DFT results

When NaIn2GaI4 [P2/m] is calculated with PBEsol, the bulk modulus B0 is 18 GPa.